DFT results

Q: What does DFT-PBEsol give for rhombohedral TiSi₃C₄ in R3m (at 4 GPa) (remark: without LO-TO splitting)?
A: The top zone-centre optical mode is 873 cm-1.